{"formula": "water-solvated [Sr(OH)2(H2O)6] complex", "case": "distorted square antiprismatic, singlet", "xc": "ωB97M-V/SMD//B3LYP-D4 with no outer waters", "HOMO energy [eV]": -9.721, "LUMO energy (may be a diffuse state) [eV]": 0.394, "continuum solvation energy [kJ/mol]": -262.0, "dipole moment [D]": 18.44}
{"formula": "bare Ru(10-10) surface", "case": "etch step Cl2(g) → 2 Cl (each on 2 Ru) (Cl2 breaking its Cl-Cl bond), simulation cell with a 0.92 nm² cross-section parallel to the surface", "xc": "r2SCAN+rVV10", "remark": "not checked against measurements; its electronic state is in doubt; r2SCAN+rVV10's magnetism here may be an artefact", "reaction energy (from the separated reactants to the product) [eV]": -5.72}
{"formula": "wurtzite AlN with Ca on 16.7% of the cation sites and Hf on 16.7% of the cation sites", "case": "(0001) film at -1% biaxial strain, one quasi-random Al32Ca8Hf8N48 cell, single domain", "xc": "PBEsol", "remark": "the same calculation in r2SCAN+rVV10 missed its lab check", "piezoelectric constant d33,f of a clamped film (along its normal) [pm/V]": 7.15}
{"formula": "the aqueous equilibrium [Ge(OH)6]²⁻ + C4H6O6 ⇌ [Ge(C4H3O6)(OH)3]²⁻ + 3 H2O", "case": "ligand, in any protonation state: L-tartrate", "xc": "ωB97M-V/SMD//B3LYP-D4 with no outer waters", "remark": "not checked against measurements, and ωB97M-V/SMD's mean absolute error on binding constants is 8.1 log units", "log10 of the equilibrium constant at 25 °C": 28.7, "standard Gibbs energy of reaction at 25 °C [kJ/mol]": -163.8}
{"formula": "the aqueous equilibrium [CoCl(H2O)5]²⁺ + Cl⁻ ⇌ [CoCl2(H2O)4]⁺ + H2O", "xc": "r2SCAN-D4/SMD//B3LYP-D4 with no outer waters", "remark": "the same calculation in ωB97M-V/SMD missed its lab check; the method's mean absolute error on like measurements is 8.8 log units; a closed shell was kept, though an open one is lower", "log10 of the binding constant at 25 °C": 11.1}
{"formula": "hexagonal TaSi2", "sg": "P6_222", "case": "substitutional B (B_Ta) in the off-centre configuration", "xc": "PBEsol + defect scattering theory", "remark": "not checked against measurements", "residual resistivity in the dilute limit (averaged over directions) [μΩ cm per at.%]": 61.5}
{"formula": "adatom of H on the S face on free-standing monolayer WSSe (Janus 2H)", "xc": "rev-vdW-DF2", "remark": "the same atoms are lower as another defect; not checked against measurements", "formation energy when neutral (from H2 gas) [eV]": 1.83}
{"formula": "CH2CH adsorbed on Si-terminated PtSi(011) (axes b < a < c)", "xc": "optB88-vdW//rev-vdW-DF2", "remark": "the same calculation in rev-vdW-DF2 missed its lab check", "formation energy (against CH4(g) and H2(g)) [eV]": 1.55}
{"formula": "the gas-phase oxidative addition Ru(chd)(CO)2 + SiH2Cl2 → RuH(SiHCl2)(chd)(CO)2", "case": "chd: 1,3-cyclohexadiene", "xc": "r2SCAN-D4//ωB97X-D3(BJ)", "remark": "the same calculation in ωB97M-V missed its lab check on transition metals' reaction enthalpies; a species has a lower, rearranged form; the bond is only partly broken in the product", "reaction enthalpy at 298 K [kJ/mol]": -122.0}
{"formula": "β-Si3N4(0001) with 6.0 NH2 and 6.0 NH per nm²", "case": "F atom (in F5W; bonded to W; F-W 1.92 Å) of the adsorbed product of the step N-H* + WF6 → N-WF5* + HF, coverage 0.67 per nm²", "xc": "HSE06 ΔSCF on r2SCAN+rVV10 geometries", "remark": "not checked against measurements; the product may have lower forms; less sure, as electrons probably drifted into a level that the hole pulls down", "core-level F 1s binding-energy shift (relative to F bonded to W in gaseous WF6) [eV]": -6.24}
{"formula": "freestanding anatase (I41/amd) TiO2 (100) slab with 8 cation layers", "case": "(2×1) cell, 4 HCl(ads)/72 Å² on each side", "xc": "one-shot HSE06 on r2SCAN+rVV10 orbitals and geometries", "remark": "this method missed its lab check; sensitive to the arrangement of H; the k-mesh can miss a band edge", "ionisation energy (from the bulk band edge, mean of both faces) [eV]": 9.16}
{"formula": "rhombohedral Rh3ScSi7", "sg": "R-3c", "case": "relaxed using the r2SCAN functional", "xc": "r2SCAN with spin–orbit coupling", "ballistic conductance per area (across the (0001) plane) [×10¹⁵ S/m²]": 0.0768, "ballistic conductance per area (across the (10-10) plane) [×10¹⁵ S/m²]": 0.135, "ballistic conductance per area (across the (11-20) plane) [×10¹⁵ S/m²]": 0.133, "ballistic conductance per area (across the (10-11) plane) [×10¹⁵ S/m²]": 0.132}
{"formula": "an isolated pair of neutral Na and Y atoms", "case": "lowest electronic state found, relative to the separate atoms", "xc": "scalar-relativistic LDA", "remark": "not checked against measurements", "interaction energy (3 Å apart) [eV]": -0.535}
{"formula": "GaN(0001), with three F for every four top Ga atoms", "case": "etch step *GaF2 + *N + HF(g) + HF(g) → *GaF2-F + *N-H + HF(g) (HF splitting its H-F bond over GaF2 and N, with a second HF as the proton's relay), simulation cell with a 1.05 nm² cross-section parallel to the surface", "xc": "RPBE//r2SCAN+rVV10", "remark": "not checked against measurements; a barrierless path may exist; a higher saddle may lie on the way; other bonds change too; the polar slab has an unscreened field; the product isn't quite the equation's; the saddle covers only a later part of the step; the saddle covers only part of the step", "reverse barrier (from the adsorbed products) [eV]": 0.98}
{"formula": "F occupying an interstitial site at the CsCl-type RuAl Σ5 (210)/[001] symmetric tilt grain boundary", "case": "with 0.84 solute atoms per square nanometre", "xc": "PBEsol", "remark": "not checked against measurements", "segregation energy from the same sort of site in bulk RuAl (negative if bound) (most stable site) [eV]": -2.01}
{"formula": "amorphous SiO2 with 4.1 OH/nm²", "case": "band of the skeletal bend at N bonded to two C and Hf (mixed with the torsion of CH3 bonded to N; torsion of CH3 bonded to C; one mode per cell) at the reacting site before the step O-H* + O-Hf(NEtMe)3* → (O)2Hf(NEtMe)2* + HNEtMe (earlier: Hf(NEtMe)4 binds at O-H and loses NEtMe as HNEtMe), cell covering 1.5 square nanometres", "xc": "rev-vdW-DF2", "remark": "not checked against measurements; one small patch, and a learned potential made the glass; less sure, as it couples to atoms that were held", "infrared intensity (per cell, field normal to the surface) [km/mol]": 16}